First-principles data

monoclinic ZrO₂, Mg substituting for Zr (Mg(Zr)), charge -1, spin 1/2, about C1 symmetry, nucleus: Zr with 7 O at 2.05 to 2.25 Å, 2.25 Å from the atom with the most spin / r2SCAN on HSE06 geometries (remark: this charge is never the stable one; the isotropic part is numerically unsure by about 3 MHz; the isotropic part lacks core polarization; in a test radical the isotropic part was over 25% off the all-electron value) / ⁹¹Zr isotropic hyperfine coupling constant 9.49 MHz
ordered Hf₀.₅Zr₀.₅O₂ (Pc), H-vacancy pair (Hᵢ–V(O)), polar orthorhombic phase, Hf and Zr in alternate (001) planes, charge -2, spin 1/2, on the O site with 1 Hf and 2 Zr at a mean 2.11 Å, about C1 symmetry, nucleus: Zr with 1 H at 2.10 Å and 6 O at 2.10 to 2.75 Å, 3.17 Å from the atom with the most spin / HSE06 (remark: hardly checked against measurements for such a metal; much of the isotropic part may be the PAW potential's error; the isotropic part is numerically unsure by about 3 MHz; the orbital term is left out, and may be large; the isotropic part lacks core polarization) / ⁹¹Zr isotropic hyperfine coupling constant -44.9 MHz